Computed values

crystal; case; theory; remark; result
a-In–Ga–Zn–O with cation ratio In:Ga:Zn = 1:4:1; "Ga atom (bonded to 4 O; 2.84 Å from the defect) at interstitial H (charge -1; as a hydroxyl; nearest metals Ga at 2.4 Å, Ga at 2.6 Å, Zn at 2.7 Å, Ga at 2.8 Å and In at 3.0 Å)"; HSE06 on r²SCAN geometries; "such values missed their lab check; a learned potential made the glass; it may ionize in a larger cell; metals trap two of the electrons, and in HSE06 such forms are almost never as stable as charge +1"; ⁷¹Ga QCC (C_Q) -7.6 MHz
amorphous GaZnO_x (Ga/Zn = 5/1); "Ga atom (bonded to 5 O; 3.61 Å from the defect) at interstitial H (charge +1; as a hydroxyl; nearest metals Ga at 2.4 Å, Ga at 2.4 Å, Ga at 2.8 Å, Ga at 3.0 Å and Ga at 3.1 Å)"; HSE06 on r²SCAN geometries; "such values missed their lab check; a learned potential made the glass"; ⁷¹Ga QCC (C_Q) 21.7 MHz
amorphous GaZnO_x (Ga/Zn = 2/1); "Ga atom (bonded to 4 O; 3.67 Å from the defect) at an O vacancy holding two H (charge +2; as one H on metal and a hydroxyl; the missing O was bonded to 2 Ga and 1 Zn; nearest metals Ga at 1.8 Å, Ga at 1.9 Å, Zn at 3.2 Å, Ga at 3.4 Å and Ga at 3.5 Å)"; LAK on r²SCAN geometries; "such values missed their lab check; a learned potential made the glass"; ⁷¹Ga QCC (C_Q) -15.9 MHz
amorphous In-Ga oxide (In:Ga = 1:2); "Ga atom (neighbours O at 1.85, 1.94, 2.05 and 2.05 Å; H at 1.72 Å; nearest metal Ga at 2.96 Å; 1.72 Å from the defect) at an O vacancy holding one H (charge +1; as H on metal; the missing O was bonded to 1 In and 2 Ga; nearest metals Ga at 1.9 Å, In at 2.3 Å, Ga at 2.5 Å, Ga at 2.8 Å and Ga at 3.5 Å)"; HSE06 on r²SCAN geometries; "such values missed their lab check; a learned potential made the glass"; "⁷¹Ga QCC (C_Q) 22.3 MHz; quadrupolar asymmetry 0.64"
Ga2O3 in the amorphous state; "Ga atom (neighbours O at 1.82, 1.82, 1.85, 2.10 and 2.19 Å; nearest metal Ga at 2.94 Å; 2.52 Å from the defect) at interstitial H (charge +1; as a hydroxyl; nearest metals Ga at 2.5 Å, Ga at 2.5 Å, Ga at 2.6 Å, Ga at 2.8 Å and Ga at 2.8 Å)"; r²SCAN; "such values missed their lab check; a learned potential made the glass"; "⁷¹Ga QCC (C_Q) 29.4 MHz; quadrupolar asymmetry 0.55"